DFT results

With DD-r2SCANH, we obtain for Sc2TiO5 (space group Cmc21) a computed energy band gap of 5.9 eV.

With r2SCAN+rVV10, we obtain for SrPb4Te5 (space group I4/m) a formation energy from the elements of -0.8 eV per atom.